{"compound": "Pd2Ge", "space_group": "P63/mmc", "method": "r2SCAN", "density of states within about 0.2 eV of the Fermi energy [states/eV per atom]": 0.491}
{"compound": "TaAgGa2", "space_group": "P4/mmm", "system": "lattice parameters set to TaCuGa2 values", "method": "HSE06", "density of states within about 0.2 eV of the Fermi energy [states/eV per atom]": 0.172, "average Fermi velocity [10⁵ m/s]": 9.452}
{"compound": "Au2NiSn", "space_group": "R3m", "system": "shear strain of +5.4% between the [1-100] and [0001] directions", "method": "HSE06", "density of states within about 0.2 eV of the Fermi energy [states/eV per atom]": 0.380, "average Fermi velocity [10⁵ m/s]": 8.618, "E_strained − E_unstrained [meV per atom]": 2.033, "shearing stress (τ) [GPa]": 0.731}
{"compound": "Ge2Si5C", "space_group": "P3m1", "system": "12 GPa", "method": "HSE06", "density of states within about 0.2 eV of the Fermi energy [states/eV per atom]": 0.069}
{"compound": "HfNbO4", "space_group": "I-4m2", "method": "LDA", "density of states within about 0.2 eV of the Fermi energy [states/eV per atom]": 0.840}
{"compound": "δ-Pd2Al3", "method": "TM", "density of states within about 0.2 eV of the Fermi energy [states/eV per atom]": 0.239}
{"compound": "Cd3SnZnTe5", "space_group": "R3m", "method": "PBEsol", "remark": "doubtful", "density of states within about 0.2 eV of the Fermi energy [states/eV per atom]": 0.175}
{"compound": "W2Ru3IrCo2", "space_group": "Pmm2", "method": "r2SCAN", "density of states within about 0.2 eV of the Fermi energy [states/eV per atom]": 0.660}
{"compound": "VS2", "system": "sheet, on the lattice of TaS2", "method": "PBEsol", "density of states within about 0.2 eV of the Fermi energy [states/eV per atom]": 0.507, "spin polarization P close to the Fermi level [%]": 20.44, "maximum atom-resolved spin moment [μB]": 0.861}
{"compound": "Ti6CoPt", "space_group": "I4/mmm", "system": "-1% biaxial strain in the (001) plane", "method": "PBEsol", "remark": "doubtful: the average over energy may be far from the value at the Fermi level itself, and can even change the other way", "density of states within about 0.2 eV of the Fermi energy [states/eV per atom]": 1.177}
{"compound": "GeSiC3", "space_group": "Imm2", "system": "7.5 GPa", "method": "r2SCAN", "density of states within about 0.2 eV of the Fermi energy [states/eV per atom]": 0.064}
{"compound": "TaNbMo8", "space_group": "P4/m", "system": "-1% isotropic strain within the (100) plane", "method": "r2SCAN", "density of states within about 0.2 eV of the Fermi energy [states/eV per atom]": 0.464, "E_strained − E_unstrained [meV per atom]": 4.350, "mean in-plane stress (negative in compression) [GPa]": -4.463}
{"compound": "Hf4GaC2Te", "space_group": "P-6m2", "method": "HSE06", "density of states within about 0.2 eV of the Fermi energy [states/eV per atom]": 0.168}
{"compound": "LaTiP2", "space_group": "R-3m", "method": "r²SCAN-L", "density of states within about 0.2 eV of the Fermi energy [states/eV per atom]": 0.583, "average Fermi velocity [10⁵ m/s]": 3.860}
{"compound": "GeWS2Se2", "space_group": "P-3m1", "method": "TM", "density of states within about 0.2 eV of the Fermi energy [states/eV per atom]": 0.214}
{"compound": "LaLuSi2", "space_group": "Amm2", "method": "r2SCAN", "density of states within about 0.2 eV of the Fermi energy [states/eV per atom]": 0.623, "average Fermi velocity [10⁵ m/s]": 3.481, "polycrystalline shear modulus in the Voigt-Reuss-Hill approximation [GPa]": 50.01, "Young's modulus (Voigt–Reuss–Hill average) [GPa]": 124.5, "polycrystalline Poisson's ratio ν (Hill average)": 0.245, "polycrystalline longitudinal sound velocity [km s⁻¹]": 4.714}
{"compound": "Zr5TaSi4", "space_group": "P4/m", "method": "mBEEF", "density of states within about 0.2 eV of the Fermi energy [states/eV per atom]": 0.607}
{"compound": "Ni2InSn2", "space_group": "P3m1", "method": "HSE06", "density of states within about 0.2 eV of the Fermi energy [states/eV per atom]": 0.324}
{"compound": "B2 IrAl", "system": "+1.5% uniaxial deformation along [001]", "method": "MS2", "remark": "doubtful: the average over energy may be far from the value at the Fermi level itself, and can even change the other way", "density of states within about 0.2 eV of the Fermi energy [states/eV per atom]": 0.323}
{"compound": "BaLa2Ir", "space_group": "R-3m", "system": "+1% isotropic strain within the (0001) plane", "method": "vdW-DF-cx", "density of states within about 0.2 eV of the Fermi energy [states/eV per atom]": 0.932, "E_strained − E_unstrained [meV per atom]": 1.512, "mean in-plane stress (negative in compression) [GPa]": 0.604}
{"compound": "Sc2Au2Ag3", "space_group": "C2/m", "system": "lattice parameters set to Sc2Au2Zn3 values", "method": "PBEsol", "density of states within about 0.2 eV of the Fermi energy [states/eV per atom]": 0.677}
{"compound": "NbNi", "space_group": "P4/mmm", "method": "r²SCAN-L", "density of states within about 0.2 eV of the Fermi energy [states/eV per atom]": 0.968, "average Fermi velocity [10⁵ m/s]": 4.184}
{"compound": "Tl2IrBr5", "space_group": "P4/mmm", "method": "revTPSS", "remark": "doubtful", "density of states within about 0.2 eV of the Fermi energy [states/eV per atom]": 0.644}
{"compound": "Al3S4", "space_group": "C2/m", "method": "r²SCAN+D4", "density of states within about 0.2 eV of the Fermi energy [states/eV per atom]": 0.160}
{"compound": "Ge2SSe", "space_group": "R3m", "method": "LDA", "density of states within about 0.2 eV of the Fermi energy [states/eV per atom]": 0.063, "polycrystalline shear modulus in the Voigt-Reuss-Hill approximation [GPa]": 19.81, "Young's modulus (Voigt–Reuss–Hill average) [GPa]": 51.90, "stiffness matrix element C11 [GPa]": 82.87, "stiffness matrix element C12 [GPa]": 35.64, "stiffness matrix element C13 [GPa]": 31.15}
{"compound": "Sn3Te2Se", "space_group": "R32", "method": "r2SCAN", "density of states within about 0.2 eV of the Fermi energy [states/eV per atom]": 0.327}
{"compound": "Mn3Sn", "space_group": "Fm-3m", "system": "-4.5% strain along [001], no Poisson relaxation", "method": "OFR2", "remark": "not the ground state", "density of states within about 0.2 eV of the Fermi energy [states/eV per atom]": 0.880, "average Fermi velocity [10⁵ m/s]": 2.012, "spin polarization P close to the Fermi level [%]": 31.84, "maximum atom-resolved spin moment [μB]": 2.891, "lab value": "unstrained Mn3Sn (phase not stated): ordered moment 3 μB (for Mn, approximate, non-collinear 120 degree order)"}
{"compound": "Sc2OsAg", "space_group": "P4/mmm", "method": "HSE12s", "density of states within about 0.2 eV of the Fermi energy [states/eV per atom]": 0.372, "average Fermi velocity [10⁵ m/s]": 6.873}
{"compound": "CaCuO2", "space_group": "Cmmm", "system": "-3% isotropic strain within the (010) plane", "method": "LDA", "density of states within about 0.2 eV of the Fermi energy [states/eV per atom]": 0.266}
{"compound": "MnTe", "space_group": "P4/nmm", "method": "r²SCAN-L", "remark": "not the ground state", "density of states within about 0.2 eV of the Fermi energy [states/eV per atom]": 1.225, "spin polarization P close to the Fermi level [%]": -42.83, "maximum atom-resolved spin moment [μB]": 2.416, "lab value": "MnTe (NiAs type, P63/mmc): ordered moment 5 μB (for Mn)"}
{"compound": "ScIrRh2", "space_group": "P4/mmm", "method": "PBEsol", "density of states within about 0.2 eV of the Fermi energy [states/eV per atom]": 0.949, "average Fermi velocity [10⁵ m/s]": 4.051}
{"compound": "ScAgCd2", "space_group": "Fm-3m", "method": "PBEsol", "density of states within about 0.2 eV of the Fermi energy [states/eV per atom]": 0.441, "average Fermi velocity [10⁵ m/s]": 5.655, "polycrystalline shear modulus in the Voigt-Reuss-Hill approximation [GPa]": 27.90, "Young's modulus (Voigt–Reuss–Hill average) [GPa]": 75.52, "stiffness matrix element C11 [GPa]": 95.29, "stiffness matrix element C12 [GPa]": 81.18}